Computed values

When Sn-substituted HfO2 (monoclinic, P21/c) with a Sn cation fraction of 6.25% (εxx = εyy = +2% referred to the polar phase's (111) plane, this phase's own lowest-energy orientation, one SQS realization, Hf30Sn2O64) is calculated with r²SCAN+rVV10 (remark: not checked against measurements), the computed band gap (counting any defect levels) is 4.5 eV.

When Al0.67Sc0.33N (wurtzite), B content 16.7% of cation sites ((0001) film, +2% epitaxial strain, one Al24Sc16B8N48 SQS supercell) is calculated with HSE06 on r²SCAN+rVV10 geometries (remark: this method missed its lab check), the computed band gap (counting any defect levels) is 3.2 eV.

When Mg/Si co-substituted GaN in the layered hexagonal phase, kept flat, with cation-site fractions of 12.5% and 12.5%, respectively (zero pressure, one Ga36Mg6Si6N48 SQS) is calculated with HSE06 on r²SCAN+rVV10 geometries (remark: this method missed its lab check), the computed band gap (counting any defect levels) is 2.8 eV.

We ran r2SCAN meta-GGA on the orthorhombic antipolar polymorph of HfO2 with Pbca symmetry (in-plane lattice fixed to the polar phase's (001) plane at -3% biaxial strain, most stable orientation of this phase) (remark: not checked against measurements) and found that its computed band gap is 4.9 eV.

When B3-type GaN with cation-site occupancies of 33.3% Ca and 16.7% Ta (zero pressure, one Ga24Ca16Ta8N48 SQS) is calculated with HSE06 on r²SCAN+rVV10 geometries (remark: this method missed its lab check), the computed band gap (counting any defect levels) is 1.8 eV.

When t-Hf0.5Zr0.5O2:Sc (P42/nmc) with 6.25% Sc on the cation sublattice and 1.56% charge-compensating V_O on the O sublattice (εxx = εyy = -3% referred to the polar phase's (001) plane, this phase's own lowest-energy orientation, one SQS realization, Hf15Zr15Sc2O63) is calculated with HSE06 on r²SCAN+rVV10 geometries (remark: not checked against measurements), the computed band gap (counting any defect levels) is 5.5 eV.

We ran DFT-LDA on wurtzite GaN with Zn on 8.33% of the cation sites and Zr on 8.33% of the cation sites ((0001) film at -2% biaxial strain, one quasi-random Ga40Zn4Zr4N48 cell) (remark: the same calculation in HSE06 missed its lab check) and found that its computed band gap (counting any defect levels) is 1.8 eV.

When rutile TiO2 with 2 Ti replaced by Sc and 1 oxygen vacancy in a supercell of 8 formula units (lowest-energy ordering sampled, (110) thin film, biaxial misfit strain of +2%, Imm2 structure) is calculated with DD-PBE0 on r²SCAN+rVV10 geometries (remark: not checked against measurements; for one orientation of the dopants), the computed band gap is 3.7 eV.

We ran r²SCAN+rVV10 on t-ZrO2:Ca (P42/nmc) with 3.12% Ca on the cation sublattice and 1.56% charge-compensating V_O on the O sublattice (εxx = εyy = +1% referred to the polar phase's (001) plane, this phase's own lowest-energy orientation, one SQS realization, Zr31CaO63) (remark: not checked against measurements) and found that its computed band gap (counting any defect levels) is 4.3 eV.

When BaTiO3 in its perovskite form ((001) film coherently strained to SrMoO3, space group Cm) is calculated with G0W0@PBEsol on r²SCAN+rVV10 geometries (remark: not checked against measurements), the computed band gap is 4.0 eV.

When monoclinic (P21/c) HfO2 with Sr on 6.25% of the cation sites and compensating vacancies on 3.12% of the O sites, with the dopants filling adjacent cation planes in turn, normal to the polar phase's c axis (stress-free, Hf30Sr2O62 cell) is calculated with DFT-LDA (remark: not checked against measurements), the computed band gap (counting any defect levels) is 3.9 eV.

When NaCl-type Al0.83Sc0.17N with In substituting 16.7% of the cations (zero pressure, one Al32Sc8In8N48 SQS) is calculated with HSE06 on r²SCAN+rVV10 geometries (remark: this method missed its lab check), the computed band gap (counting any defect levels) is 3.6 eV.

We ran HSE06 hybrid DFT on wurtzite AlN alloyed with In and Gd at 4.17% and 4.17% of the cation sites, respectively (zero pressure, one Al44In2Gd2N48 SQS) (remark: this method missed its lab check; 4f levels left out) and found that its computed band gap (counting any defect levels) is 4.8 eV.

We ran HSE06 on r²SCAN+rVV10 geometries on antipolar orthorhombic (Pbca) Hf0.5Zr0.5O2 (clamped to the polar phase's (111) plane at +2% biaxial strain, in its own lowest orientation, one quasi-random Hf16Zr16O64 cell) (remark: not checked against measurements) and found that its computed band gap is 5.5 eV.

When monoclinic (P21/c) Hf0.25Zr0.75O2 with Gd on 12.5% of the cation sites and compensating vacancies on 3.12% of the O sites (stress-free, one quasi-random Zr21Hf7Gd4O62 cell) is calculated with HSE06 hybrid DFT (remark: not checked against measurements; 4f levels left out), the computed band gap (counting any defect levels) is 5.2 eV.

When GaN (wurtzite), B content 8.33% of cation sites ((0001) film, 0% epitaxial strain, one Ga44B4N48 SQS supercell) is calculated with DFT (PBEsol) (remark: the same calculation in HSE06 missed its lab check), the computed band gap (counting any defect levels) is 2.1 eV.